DFT results

Crystal	Case	Method	Remark	Excess stress per surface in the direction of the 5.06 Å cell edge (positive values tensile) [N/m]	Half the slab's total excess 2D stress perpendicular to the 5.06 Å lattice vector (tensile positive) [N/m]	Absolute excess shear stress per surface along the 5.06 Å lattice vector [N/m]
Pca2_1 ZrO$_2$ (101) slab in vacuum (8 cation layers)	polar axis [001], HCl-covered surfaces (3 HCl/37 Å² each)	r2SCAN+rVV10	not checked against measurements; includes the effect of the field from its faces' net charge; it may have no barrier to the lower form; only metastable	-2.75	-1.11	0.87